Task: estimate the HSE06 result for Ni incorporated on the Pt sublattice (site 1 of 4) in La3YPt8 (No. 8) (1 in 24).
Answer: substitution energy 1.11 eV

Task: estimate the N12 result for Se incorporated on the N sublattice in AgH4WNS4 (No. 82) (1 in 4).
Answer: calculated largest spacing between adjacent energy levels near the Fermi level 1.515 eV and calculated HOMO-LUMO energy gap ΔEHL 0.050 eV

Q: What does PBEsol+DMFT give for Cl incorporated on the S sublattice (site 3 of 3) in La3TiAlS7 (No. 173) (1 in 14)?
A: The largest screened d-shell local moment in the paramagnetic phase is 1.794 μB and the max. instantaneous d moment is 2.145 μB.

Task: estimate the PBEsol result for K4Pt2TeSe3 (No. 8).
Answer: average volume per atom 27.9 Å³ per atom

Q: What does r²SCAN give for a (001) slab of La3Pt2Cu4 (about 8 Å thick ({10-11} on the underlying hexagonal axes), with Ag for the outermost Cu)?
A: The density of electronic states g(E) within roughly 0.2 eV on either side of the Fermi level is 0.577 states/eV per atom.

Task: estimate the HSE06 result for InGa2Te4(101) (No. 121) (10.9 Å film).
Answer: VBM depth below vacuum 4.99 eV

Q: What does r2SCAN+rVV10 give for a neutral N self-interstitial in Ga3AlN3P (No. 6) (32-atom cell, from the pure elements)?
A: The E_form is 2.49 eV.

Task: estimate the r²SCAN result for TaTiSi2(11-20) (No. 166) (7.1 Å film).
Answer: work function Φ 4.58 eV

Q: What does PBEsol give for Se incorporated on the P sublattice (site 1 of 3) in Ce2Fe12P7 (No. 174) (1 in 14)?
A: The substitution energy is 1.80 eV.

Task: estimate the SevenNet-0 (machine-learned potential) result for a neutral vacancy on the S sublattice (site 2 of 3) in ordered HfS1.5Se0.5 (No. 11) (24-atom cell, from the pure elements) (remark: doubtful: it includes the strain energy of another functional's geometry).
Answer: E_form 2.93 eV

Task: estimate the TM result for Zr incorporated on the Ca sublattice in BaCaMg (No. 12) (1 in 12) (remark: doubtful: it includes the strain energy of another functional's geometry).
Answer: substitution energy 1.63 eV

Task: estimate the r²SCAN result for Ba3Mg2Al7 (No. 166).
Answer: density of electronic states g(E) within roughly 0.4 eV on either side of the Fermi level 0.431 states/eV per atom